Simulation summary

AgHg2InSe4 in I-42m, -3% biaxial strain in the (001) plane by HSE06 -> V/N 28.3 Å3/atom